Fe2PdPt3Ni2 (Cmmm) by PBEsol -> enthalpy of formation -0.16 eV atom⁻¹
MgCd₂CuO₄ (P3m1) by r²SCAN -> D(E) averaged from about 0.2 eV below to about 0.2 eV above EF 0.379 states/eV per atom, degree of spin polarisation around EF -93.02 %, maximum local spin moment 0.614 Bohr magnetons
K2NbSbO6 (Fm-3m) by PBE -> mean atomic volume 13.0 A^3/atom
Sr2Hg4TlIn (R-3m) by MACE-MPA-0 (machine-learned potential) -> enthalpy of formation -0.40 eV atom⁻¹